First-principles data

At the r²SCAN level, a ScGaAl₂(111) slab (P4/mmm) shows a work function of 4.3 eV.
At the r²SCAN level, a TaMo(113) slab (P4/nmm) shows a work function of 3.8 eV.
According to r²SCAN, a L12 Co₃Pt(211) slab has a work function of 4.7 eV.
According to PBEsol, a Sc₃ZnO(211) slab (Pm3̄m) has a work function of 3.6 eV.